{"compound": "ferroelectric LiTaO3", "system": "Na interstitial", "method": "r²SCAN with HSE06 band edges", "remark": "a lower state may be missing; the guest may have taken a host atom's site; a further charge may be stable", "most positive stable charge state [e]": 1}